DFT results

PBEsol ΔSCF on r2SCAN geometries run on CaF2 [Fm-3m], Na on Ca's site next to interstitial F, charge 0, atom: Na with 8 F at 2.18 to 2.81 Å, part of the defect (remark: such values missed their lab check, which had only other elements) finished: Na 1s XPS chemical shift vs. Na on the Ca site (q = -1) = 0.39 eV